* PtIn5 (space group P21/m), (100) surface, 4.2 Å film: BEEF-vdW (remark: doubtful: it includes the strain energy of another functional's geometry) E_surf 0.52 J/m^2
* PtAg₅ (space group P-62m, No. 189), (10-10) facet, 17.0 Å film: PET-OMAD-S (machine-learned potential) E_surf 1.20 J/m^2
* Mg₆PtGa₂ (space group P-62m, No. 189), (10-10) facet, 6.7 Å film: HSE (remark: doubtful: it includes the strain energy of another functional's geometry) E_surf 0.87 J/m^2
* Hf4InC2Sb (space group P-6m2), (11-20) surface, 6.7 Å film: PET-OMat-S (machine-learned potential) E_surf 1.82 J/m^2
* ordered Ga₀.₅Al₀.₅As (space group Imm2, No. 44), (100) facet, 5.6 Å film: DFT-LDA (remark: doubtful: it includes the strain energy of another functional's geometry) E_surf 0.59 J/m^2
* MoPt₂ (space group Immm, No. 71), (001) facet, 16.5 Å film: GGA-PBEsol E_surf 2.67 J/m^2
* KMg₂Cd₂As₃ (space group R-3m, No. 166), (11-20) facet, 6.6 Å film: SOGGA (remark: doubtful: it includes the strain energy of another functional's geometry) E_surf 0.57 J/m^2
* LiUN₂ (space group I4₁/amd, No. 141), (001) facet, 11.0 Å film: PBEsol+SOC E_surf 0.88 J/m^2
* ordered Sn₀.₅Ge₀.₅O₂ (space group C2/m, No. 12), (001) facet, 22.3 Å film: HSE E_surf 0.55 J/m^2
* CeRhPb (space group P-62m, No. 189), (10-10) facet, 13.1 Å film: GGA-PBEsol E_surf 1.22 J/m^2
* Ru₃CuAl₂ (space group P-3m1, No. 164), (10-10) facet, 3.6 Å film: r²SCAN E_surf 2.55 J/m^2
* NbW₂Mo (space group Immm, No. 71), (010) facet, 4.5 Å film: MACE-MPA-0 (machine-learned potential) E_surf 2.73 J/m^2